Calculated properties

compound, space group, case, theory, Seebeck coefficient at 600 K (doping 1e+18 per cm³) [μV/K], Seebeck coefficient at 600 K (doping 1e+19 per cm³) [μV/K], Seebeck coefficient at 600 K (doping 1e+20 per cm³) [μV/K], Seebeck coefficient at 600 K (doping 1e+21 per cm³) [μV/K]
CeHf3O8, P1, holes, HSE06+SOC, 758, 560, 364, 185